Crystal  Space group  Case  Theory  Remark  Result
wurtzite CdS  P63mc  Ta on Cd's site, with the pure elements as reservoirs  rev-vdW-DF2 with HSE06 band edges  not checked against measurements  E_form (EF at midgap) 0.75 eV; stable charge state q at midgap EF 2 e
gallium(III) phosphide  F4̄3m  90-degree Shockley partial, Burgers vector 1/6⟨112⟩, line along ⟨110⟩, glide plane (111), core structure: glide set, with the double-period reconstruction, dipole array with cores 19 Å apart  r2SCAN meta-GGA  not checked against measurements  θ_min at the P core 93 °; θ_max at the P core 133 °; minimum relative change in atomic Voronoi volume at the P core, relative to bulk -6.4 %; max[(V_Voronoi − V_bulk)/V_bulk] over atoms at the P core 6.7 %
amorphous In-Ga-Zn oxide (In:Ga:Zn = 2:1:1)  -  O atom (bonded to 3 In and 1 Ga; 3.41 Å from the defect) at an O vacancy holding one H (charge -1; as H on metal; the missing O was bonded to 3 In and 1 Zn; nearest metals Ga at 1.6 Å, In at 1.7 Å, In at 2.4 Å, Zn at 3.0 Å and In at 3.6 Å)  HSE06 on r²SCAN geometries  such values missed their lab check; a learned potential made the glass; metals trap two of the electrons, and in HSE06 such forms are almost never as stable as charge +1  ¹⁷O QCC (C_Q) 1.94 MHz
dissociation step *IrH(CO) → *IrH + *CO on the (111) facet of Ir  -  -  harmonic transition-state theory on optB88-vdW//rev-vdW-DF2  the same calculation in rev-vdW-DF2 missed its lab check on barriers  log10(kf/s⁻¹) at 200 °C 8.3; log10(kf/s⁻¹) at 300 °C 9.0; log10(kf/s⁻¹) at 400 °C 9.6; log₁₀(k_−1/s⁻¹), reverse step, per site with θ = 1 for each reacting adsorbate, T = 300 °C 10.5
amorphous multicomponent oxide with In, Ga and Zn cations in a mole ratio of 1:1:4  -  Ga atom (with a share of the trapped electrons; neighbours O at 1.88, 1.92 and 2.00 Å; nearest metal In at 2.82 Å; 1.39 Å from the defect) at an O vacancy (charge 0; the missing O was bonded to 1 In, 1 Ga and 1 Zn; nearest metals Ga at 1.4 Å, In at 1.8 Å, Zn at 2.5 Å, In at 3.5 Å and In at 3.5 Å)  LAK ΔSCF on r²SCAN geometries  not checked against measurements; a learned potential made the glass  Ga 2p core-level binding energy shift relative to the Ga average in the defect-free film -0.38 eV
gas-phase dissociation AlH(NMe3)⁺ → AlH + NMe3⁺  -  -  ωB97M-V//ωB97X-D3(BJ)  not checked against measurements  fragmentation energy at 0 K 2.12 eV
bare Cu(111)  -  surface Cu atom (bonded to 9 Cu, and to C of the adsorbate; 0.1 Å above the adsorbate-free surface's top heavy atom; Cu-Cu 2.52 to 2.56 Å, Cu-adsorbate C 1.84 Å) beside reacted Cr(CO)6 (split into C5CrO5 (on Cu) and CO (on Cu)), coverage 1.14 per nm²  r²SCAN ΔSCF on r²SCAN+rVV10 geometries  its lab check passed, but had no case like this; other products may be lower  binding energy Eb of the copper 2p3/2 level with respect to the Fermi energy after calibration to one experimental line 933.44 eV; binding energy offset of the copper 2p3/2 photoemission peak from the substrate's own peak 0.64 eV; initial-state contribution to the substrate-referenced copper 2p3/2 binding-energy shift 0.99 eV; final-state contribution to the Cu 2p3/2 core-level shift relative to the substrate peak -0.35 eV
Ti segregated to the coincidence interface between Ru(0001) and O-terminated alpha-quartz SiO₂(0001)  -  one solute atom per 0.82 nm², matched at 13:4 surface cells, rotated by 13.9°, SiO2 strained by -0.9% and -0.9%  r2SCAN meta-GGA  not checked against measurements; an idealized interface, with no sites tried inside the SiO2; a lower, rearranged form isn't counted; the fracture surfaces are metastable; the bare oxygen-rich face may have a lower form  free-surface segregation energy of a solute from a substitutional site in bulk Ru to the Ru fracture surface (negative if bound) -0.46 eV
m-HfO₂(001), clean surface  -  etch step (*F)3(*O)2(*OH)HfF → the surface without it + HfF4(g) (HfF4 leaving; once the site has reacted with 4 HF), 1.06 nm² cell  HSE06-D3(BJ)//r²SCAN+rVV10  not checked against measurements; it's only for a move to another site; the surface is metastable, as it has a lower form  E_rxn to the adsorbed product state 0.87 eV
(101)-oriented α-cristobalite SiO₂ with 4.9 single surface silanol groups per square nanometer  -  etch step (*O)3SnF + HF(g) + H2O(g) → (*O)2SnF2···*OH + H2O(g) (HF adding across the Sn-O back bond, with H2O as the proton's relay; Sn in place of the reacting Si atom), 1.63 nm² cell  rev-vdW-DF2//r²SCAN+rVV10  r2SCAN+rVV10 missed its lab check on barriers; no saddle was found; the barrier from the intact adsorbed state is unknown  overall Ea (max. rise from any state to a later one, incl. desorption) 0.81 eV
a 4-layer stack of MoSe2 in AbA CaC AbA BaB stacking  -  sites lettered from the bottom, anions in capitals  r²SCAN+rVV10  -  interplanar spacing across the van der Waals gap between layers 1 and 2 from the bottom 3.256 Å; interplanar spacing across the van der Waals gap between layers 2 and 3 from the bottom 3.248 Å; interplanar spacing across the van der Waals gap between layers 3 and 4 from the bottom 3.256 Å
SnF4 adsorbed on hydroxylated α-Al2O3(0001), with 15.3 bridging OH per nm²  -  coverage 0.73 per nm², reacted: split into SnOHF3 (with OH from the surface, on O) and F (on Al), 1 Sn-F bond opened  HSE06-D3//r²SCAN+rVV10  not checked against measurements; other products may be lower  ΔE_ads, reactive, from the gas phase (exothermic < 0) -2.42 eV